Computed values

Compound; Method; Remark; r²SCAN barrier height Eb for dissociative chemisorption of gaseous H2 [eV]
(110)-oriented half-Heusler PtSbSc surface; the study of a molecule's splitting in DFT (r2SCAN, on a path from the gas that only a learned potential relaxed); on (110); 0